DFT results

Formula, Case, Theory, Result
gaseous MgH(OMe)⁻, "doublet, anion of: hydrido(methoxo)magnesium", ωB97X-D3(BJ), Mg Hirshfeld charge -0.10 e; net Hirshfeld charge on the single-atom hydrogen ligand of the central magnesium -0.32 e; total Hirshfeld charge of the OCH₃ ligand -0.58 e; Hirshfeld spin population on the Mg atom 0.84; spin population (Hirshfeld) of the terminal hydrogen attached to the central magnesium 0.07; sum of Hirshfeld atomic spin populations over the methoxo ligand 0.10
gaseous Mg(OH)(OiPr)⁺, "doublet, cation of: hydroxo(isopropoxo)magnesium", ωB97X-D3(BJ), Mg Hirshfeld charge 0.94 e; Hirshfeld charge on the OH ligand -0.34 e; net Hirshfeld charge on the OiPr ligand 0.40 e; Hirshfeld spin population on the Mg atom 0.02; Hirshfeld spin on the coordinated OH group 0.00; Hirshfeld spin population on the isopropoxide ligand 0.98
gaseous MgI, name: magnesium monoiodide, ωB97X-D3(BJ), Mg Hirshfeld charge 0.34 e; I Hirshfeld charge -0.34 e; Hirshfeld spin population on the Mg atom 0.89; Hirshfeld spin population on the I atom 0.11
gaseous Mg(NH2)(NEtMe)⁻, "doublet, anion of: amido(ethylmethylamido)magnesium", ωB97X-D3(BJ), Mg Hirshfeld charge 0.04 e; Hirshfeld group charge q(NH2) of the amido ligand -0.47 e; Hirshfeld group charge of the methylethylamido (NMeEt) ligand -0.58 e; Hirshfeld spin population on the Mg atom 0.83; Hirshfeld spin population of the amido group 0.06; Hirshfeld fragment spin of the N-ethyl-N-methylamido moiety 0.11